Simulation summary

compound & symmetry & functional & result \\
\hline
orthorhombic K$_{2}$PuCl$_{5}$ & Pnma, #62 & r²SCAN+U & mean energy of the filled chlorine 3p states measured from the valence band edge -2.52 eV \\
Fe3Ni & P4/mmm & r²SCAN & resistivity–mean free path product along the worst axis 10.0 ×10⁻¹⁶ Ω m²; spin polarization of the current 76 % \\
cubic strontium hexafluorotitanate (SrTiF$_{6}$) & Fm$\bar{3}$m, #225 & r²SCAN & slope of E$_{g}$ versus pressure 43.6 meV/GPa; theoretical band-gap deformation potential dE_g/d ln V -2.33 eV; theoretical direct-gap volume deformation potential a$_{V}$ -2.33 eV; bulk modulus of elasticity 53.5 GPa \\
orthorhombic CaPdSn$_{4}$ & Cmmm, #65 & r²SCAN & volume 25.7 A^3/atom \\
hexagonal CaIr$_{2}$Zn$_{3}$ & P6/mmm, #191 & r²SCAN & average QTAIM atomic volume of Ca 13.4 Å³; average QTAIM atomic volume of Ir 23.1 Å³; average QTAIM atomic volume of Zn 14.4 Å³ \\
NaTlCuCl6 & C2 & r²SCAN+rVV10 & E_above_hull 17 meV/atom; cohesive energy (E$_{coh}$) 2.87 eV per atom; density ρ 3.84 g/cm^3; heat of formation with spin-orbit effects included -1.136 eV per atom \\
monoclinic La$_{6}$BiAs$_{5}$ & C2/m, #12 & r²SCAN+rVV10 & per-atom electron population of the occupied La(5d) states 1.9; per-atom electron population of the occupied La(4f) states 0.2; occupied La 4f band center relative to the Fermi level -1.19 eV; per-atom electron population of the occupied Bi(6s) states 1.6; occupied Bi 6s band center relative to the Fermi level -9.96 eV; per-atom electron population of the occupied Bi(6p) states 3.8 \\
monoclinic Sc$_{4}$Pd$_{2}$In$_{5}$ & P2/m, #10 & r²SCAN & elastic constant C$_{11}$ 131 GPa; elastic constant C$_{12}$ 52.6 GPa; elastic constant C$_{13}$ 60.7 GPa; elastic constant C$_{22}$ 111 GPa; elastic constant C$_{23}$ 53.8 GPa; elastic constant C$_{33}$ 144 GPa \\
tau-MnAl & P4/mmm & r²SCAN & D(E$_{F}$) 0.36 per eV per atom \\
trigonal MgZnMo$_{2}$N$_{4}$ & P$\bar{3}$m1, #164 & r²SCAN & slope of E$_{g}$ versus pressure 10.1 meV/GPa; theoretical band-gap deformation potential dE_g/d ln V -2.67 eV; theoretical direct-gap volume deformation potential a$_{V}$ -2.96 eV; bulk modulus of elasticity 264 GPa \\
orthorhombic SrAl$_{3}$ & Pmmn, #59 & r²SCAN & unscreened intraband plasma energy 4.68 eV; minimum unscreened ħω_p over polarizations 1.92 eV; lowest plasmon frequency 12.51 eV; localised surface plasmon Q factor (−ε$_{1}$/ε$_{2}$) for 633 nm light 0.09; solar absorptance of an opaque sample 36 %; luminous transmittance of a 10 nm thick film 18 % \\
hexagonal Sc$_{4}$As$_{3}$Te & P6$_{3}$/mmc, #194 & r²SCAN & partial DOS of Sc 3d states at E$_{F}$ per eV and Sc atom 0.41; partial DOS of As 4s states at E$_{F}$ per eV and As atom 0.001; partial DOS of As 4p states at E$_{F}$ per eV and As atom 0.035; partial DOS of Te 5s states at E$_{F}$ per eV and Te atom 0.002; partial DOS of Te 5p states at E$_{F}$ per eV and Te atom 0.026 \\